Calculated properties

PBE0 predicts that C on N's site next to Si on N's site in beta-Si3N4 (space group P63/m) has a charge-state transition level (0/-2) referenced to the VBM of 4.95 eV. r2SCAN predicts that hole self-trapping in cubic PtTmSb (space group F-43m) (remark: no self-trapped carrier was found) has a self-trapping energy EST of 0.00 eV.